clean W(110) surface, tetrakis(dimethylamido)hafnium adsorbed on a full inhibitor layer of bis(dimethylamino)dimethylsilane (bound by SiMe2(NMe2)2 → SiC4H12N* + C2H6N*; 1.3 per nm²), less one molecule per cell,, 1.48 nm² supercell
functional: transition-state theory on r2SCAN+rVV10
remark: not checked against measurements; with estimated vibrations
Arrhenius activation energy Ea,des for desorption of the intact molecule, T = 250 °C: 2.51 eV
log10 of the prefactor of molecular desorption in s⁻¹ at 250 °C: 23.7
base-10 logarithm of the rate constant for desorption of the intact molecule in s⁻¹ at 150 °C: -6.3
base-10 logarithm of the rate constant for desorption of the intact molecule in s⁻¹ at 250 °C: -0.5
base-10 logarithm of the rate constant for desorption of the intact molecule in s⁻¹ at 350 °C: 3.3

amorphous Al2O3 film surface with an areal OH density of 7.2/nm², MoO2Br2 adsorbed on a full inhibitor layer of bis(dimethylamino)dimethylsilane (bound by SiMe2(NMe2)2 + H* → SiC4H12N* + C2H7N; 1.8 per nm²), 1.11 nm² supercell
functional: transition-state theory on HSE06-D3(BJ)//r2SCAN+rVV10
remark: not checked against measurements; one patch of a glass that a learned potential made; the slab has a lower form; with estimated vibrations
Arrhenius activation energy Ea,des for desorption of the intact molecule, T = 400 °C: 1.47 eV
base-10 logarithm of the rate constant for desorption of the intact molecule in s⁻¹ at 250 °C: 3.4
base-10 logarithm of the rate constant for desorption of the intact molecule in s⁻¹ at 400 °C: 6.6
base-10 logarithm of the rate constant for desorption of the intact molecule in s⁻¹ at 550 °C: 8.6

bare Ru(0001), tetrakis(dimethylamido)titanium adsorbed, 1.01 nm² cell
functional: transition-state theory on rev-vdW-DF2//r2SCAN+rVV10
remark: this method missed its lab check on desorption; crowded by its periodic images
Arrhenius activation energy Ea,des for desorption of the intact molecule, T = 250 °C: 3.00 eV
base-10 logarithm of the rate constant for desorption of the intact molecule in s⁻¹ at 150 °C: -12.0
base-10 logarithm of the rate constant for desorption of the intact molecule in s⁻¹ at 250 °C: -5.1
base-10 logarithm of the rate constant for desorption of the intact molecule in s⁻¹ at 350 °C: -0.5
base-10 logarithm of the rate constant for desorption of the intact molecule in s⁻¹ at 450 °C: 2.8

β-Si3N4(0001) slab carrying 6.0 OH and 6.0 NH surface groups per nm², MoO2Cl2 adsorbed on a full inhibitor layer of bis(dimethylamino)dimethylsilane (bound by SiMe2(NMe2)2 + H* → SiC4H12N* + C2H7N; 2.0 per nm²), less one molecule per cell,, 1.50 nm² supercell
functional: transition-state theory on rev-vdW-DF2//r2SCAN+rVV10
remark: not checked against measurements; the slab has a lower form; with estimated vibrations
Arrhenius activation energy Ea,des for desorption of the intact molecule, T = 400 °C: 0.75 eV
base-10 logarithm of the rate constant for desorption of the intact molecule in s⁻¹ at 250 °C: 9.9
base-10 logarithm of the rate constant for desorption of the intact molecule in s⁻¹ at 400 °C: 11.5
base-10 logarithm of the rate constant for desorption of the intact molecule in s⁻¹ at 550 °C: 12.5

clean Mo(110) surface, tetrakis(dimethylamido)hafnium adsorbed on a full inhibitor layer of (dimethylamino)trimethylsilane (bound by SiMe3(NMe2) → SiC5H14N* + ½ H2; 2.0 per nm²), less one molecule per cell,, 1.54 nm² supercell
functional: transition-state theory on r2SCAN+rVV10
remark: not checked against measurements; with estimated vibrations
Arrhenius activation energy Ea,des for desorption of the intact molecule, T = 250 °C: 2.58 eV
log10 of the prefactor of molecular desorption in s⁻¹ at 250 °C: 23.1
base-10 logarithm of the rate constant for desorption of the intact molecule in s⁻¹ at 150 °C: -7.7
base-10 logarithm of the rate constant for desorption of the intact molecule in s⁻¹ at 250 °C: -1.8
base-10 logarithm of the rate constant for desorption of the intact molecule in s⁻¹ at 350 °C: 2.2

amorphous HfO2 film surface with an areal OH density of 6.7/nm², AsH3 adsorbed, 1.19 nm² supercell
functional: transition-state theory on HSE06-D3(BJ)//r2SCAN+rVV10
remark: not checked against measurements; one patch of a glass that a learned potential made
Arrhenius activation energy Ea,des for desorption of the intact molecule, T = 250 °C: 0.57 eV
base-10 logarithm of the rate constant for desorption of the intact molecule in s⁻¹ at 150 °C: 7.9
base-10 logarithm of the rate constant for desorption of the intact molecule in s⁻¹ at 250 °C: 9.3
base-10 logarithm of the rate constant for desorption of the intact molecule in s⁻¹ at 350 °C: 10.1
base-10 logarithm of the rate constant for desorption of the intact molecule in s⁻¹ at 450 °C: 10.7

amorphous SiO2 film surface with an areal OH density of 4.1/nm², bis(cyclopentadienyl)dihydridomolybdenum adsorbed on a full inhibitor layer of bis(dimethylamino)dimethylsilane (bound by SiMe2(NMe2)2 + H* → SiC4H12N* + C2H7N; 2.1 per nm²), 1.45 nm² supercell
functional: transition-state theory on HSE06-D3(BJ)//r2SCAN+rVV10
remark: not checked against measurements; one patch of a glass that a learned potential made; the slab has a lower form; with estimated vibrations
Arrhenius activation energy Ea,des for desorption of the intact molecule, T = 250 °C: 0.76 eV
base-10 logarithm of the rate constant for desorption of the intact molecule in s⁻¹ at 150 °C: 7.9
base-10 logarithm of the rate constant for desorption of the intact molecule in s⁻¹ at 250 °C: 9.7
base-10 logarithm of the rate constant for desorption of the intact molecule in s⁻¹ at 350 °C: 10.8

clean Cu(111) surface, (cyclopentadienyl)tris(dimethylamido)hafnium adsorbed on a full inhibitor layer of CF3COOH (bound by CF3COOH → C2O2F3* + ½ H2; 6.1 per nm²), 1.48 nm² supercell
functional: transition-state theory on optB88-vdW//r2SCAN+rVV10
remark: not checked against measurements; the adsorbed precursor is ionized, so this holds only at about one per cell; with estimated vibrations
Arrhenius activation energy Ea,des for desorption of the intact molecule, T = 250 °C: 1.24 eV
base-10 logarithm of the rate constant for desorption of the intact molecule in s⁻¹ at 150 °C: 4.3
base-10 logarithm of the rate constant for desorption of the intact molecule in s⁻¹ at 250 °C: 7.2
base-10 logarithm of the rate constant for desorption of the intact molecule in s⁻¹ at 350 °C: 9.1

AlN(0001) fully covered by NH2 and NH3 in a 3:1 ratio, one per top Al site, tetraisopropoxohafnium adsorbed, 1.00 nm² supercell
functional: transition-state theory on optB88-vdW//r2SCAN+rVV10
remark: not checked against measurements; crowded by its periodic images; the polar slab has an unscreened field
Arrhenius activation energy Ea,des for desorption of the intact molecule, T = 250 °C: 1.53 eV
base-10 logarithm of the rate constant for desorption of the intact molecule in s⁻¹ at 150 °C: 2.6
base-10 logarithm of the rate constant for desorption of the intact molecule in s⁻¹ at 250 °C: 6.1
base-10 logarithm of the rate constant for desorption of the intact molecule in s⁻¹ at 350 °C: 8.4
base-10 logarithm of the rate constant for desorption of the intact molecule in s⁻¹ at 450 °C: 10.1

wurtzite CoO(0001) with 5.7 bridging OH per nm² (a model of cobalt's native oxide), MoCl5 adsorbed on a full inhibitor layer of acetic acid (bound by AcOH + OH* → C2H3O2* + H2O; 5.7 per nm²), less one molecule per cell,, 1.40 nm² cell
functional: transition-state theory on rev-vdW-DF2//r2SCAN+rVV10
remark: not checked against measurements; it binds more strongly between the inhibitors; this method nearly closes the oxide's gap; with estimated vibrations
Arrhenius activation energy Ea,des for desorption of the intact molecule, T = 400 °C: 1.10 eV
base-10 logarithm of the rate constant for desorption of the intact molecule in s⁻¹ at 250 °C: 6.4
base-10 logarithm of the rate constant for desorption of the intact molecule in s⁻¹ at 400 °C: 8.8
base-10 logarithm of the rate constant for desorption of the intact molecule in s⁻¹ at 550 °C: 10.3

amorphous TiO2 film surface with an areal OH density of 4.1/nm², H2 adsorbed on a full inhibitor layer of acetylacetone (enol) (bound by Hacac + OH* → C5H7O2* + H2O; 2.0 per nm²), 1.46 nm² supercell
functional: transition-state theory on optB88-vdW//r2SCAN+rVV10
remark: r2SCAN+rVV10 missed its lab check on layers' densities and losses; one patch of a glass that a learned potential made
Arrhenius activation energy Ea,des for desorption of the intact molecule, T = 250 °C: 0.07 eV
base-10 logarithm of the rate constant for desorption of the intact molecule in s⁻¹ at 150 °C: 12.4
base-10 logarithm of the rate constant for desorption of the intact molecule in s⁻¹ at 250 °C: 12.6
base-10 logarithm of the rate constant for desorption of the intact molecule in s⁻¹ at 350 °C: 12.7
base-10 logarithm of the rate constant for desorption of the intact molecule in s⁻¹ at 450 °C: 12.8

bare TiN(100), (tert-butyl)(dimethylamino)dimethylsilane adsorbed, 1.16 nm² cell
functional: transition-state theory on r2SCAN+rVV10
remark: not checked against measurements
Arrhenius activation energy Ea,des for desorption of the intact molecule, T = 250 °C: 0.99 eV
log10 of the prefactor of molecular desorption in s⁻¹ at 250 °C: 19.6
base-10 logarithm of the rate constant for desorption of the intact molecule in s⁻¹ at 150 °C: 7.8
base-10 logarithm of the rate constant for desorption of the intact molecule in s⁻¹ at 250 °C: 10.1
base-10 logarithm of the rate constant for desorption of the intact molecule in s⁻¹ at 350 °C: 11.6
base-10 logarithm of the rate constant for desorption of the intact molecule in s⁻¹ at 450 °C: 12.7

clean Pt(111) surface, tricarbonyl(trimethylenemethane)ruthenium adsorbed on a full inhibitor layer of acetylacetone (enol) (bound by Hacac → C5H7O2* + ½ H2; 2.4 per nm²), less one molecule per cell,, 1.67 nm² supercell
functional: transition-state theory on optB88-vdW//r2SCAN+rVV10
remark: not checked against measurements; with estimated vibrations
Arrhenius activation energy Ea,des for desorption of the intact molecule, T = 250 °C: 2.08 eV
base-10 logarithm of the rate constant for desorption of the intact molecule in s⁻¹ at 150 °C: -6.0
base-10 logarithm of the rate constant for desorption of the intact molecule in s⁻¹ at 250 °C: -1.2
base-10 logarithm of the rate constant for desorption of the intact molecule in s⁻¹ at 350 °C: 2.0

hydroxylated m-ZrO2(-111) with 4.5 bridging OH/nm², tetrakis(dimethylamido)hafnium adsorbed on a full inhibitor layer of bis(dimethylamino)dimethylsilane (bound by SiMe2(NMe2)2 + H* → SiC4H12N* + C2H7N; 2.3 per nm²), less one molecule per cell,, 1.33 nm² supercell
functional: transition-state theory on r2SCAN+rVV10
remark: not checked against measurements; with estimated vibrations
Arrhenius activation energy Ea,des for desorption of the intact molecule, T = 250 °C: 1.90 eV
log10 of the prefactor of molecular desorption in s⁻¹ at 250 °C: 25.1
base-10 logarithm of the rate constant for desorption of the intact molecule in s⁻¹ at 150 °C: 2.5
base-10 logarithm of the rate constant for desorption of the intact molecule in s⁻¹ at 250 °C: 6.8
base-10 logarithm of the rate constant for desorption of the intact molecule in s⁻¹ at 350 °C: 9.8

Cu2O(100) with 5.6 bridging OH per nm² (a model of copper's native oxide), tricarbonyl(trimethylenemethane)ruthenium adsorbed on a full inhibitor layer of ethanol (bound by EtOH + OH* → C2H5O* + H2O; 5.6 per nm²), less one molecule per cell,, 1.43 nm² cell
functional: transition-state theory on optB88-vdW//r2SCAN+rVV10
remark: not checked against measurements; with estimated vibrations
Arrhenius activation energy Ea,des for desorption of the intact molecule, T = 250 °C: 0.67 eV
base-10 logarithm of the rate constant for desorption of the intact molecule in s⁻¹ at 150 °C: 9.5
base-10 logarithm of the rate constant for desorption of the intact molecule in s⁻¹ at 250 °C: 11.1
base-10 logarithm of the rate constant for desorption of the intact molecule in s⁻¹ at 350 °C: 12.1